DFT results

tetragonal ZnAgYLa (space group P4mm); DFT (r2SCAN); lattice constant a: 3.667 Å; lattice constant c: 7.446 Å
orthorhombic Fr2Se3 (space group Cmc21); hybrid DFT (HSE06); lattice constant a: 8.250 Å; lattice constant b: 11.84 Å; lattice constant c: 8.655 Å; density: 5.368 g/cm³; mean distance to the nearest neighbour: 2.888 Å; shortest distance between two atoms: 2.364 Å
Mg15Sc (space group P-6m2), Li substituting for Mg (site 3 of 5), 1 in 45; DFT (r2SCAN); lattice constant a: 6.400 Å; lattice constant c: 10.24 Å; mean distance from the doped site to its 12 nearest neighbours: 3.156 Å; change in volume per atom: -0.228 %
trigonal titanium disilicide (space group P3212), Sn_Ti defect, 1 out of 9; DFT (r2SCAN); lattice constant a: 4.756 Å; lattice constant c: 6.614 Å; mean distance from the doped site to its 10 nearest neighbours: 2.861 Å; change in volume per atom: 2.962 %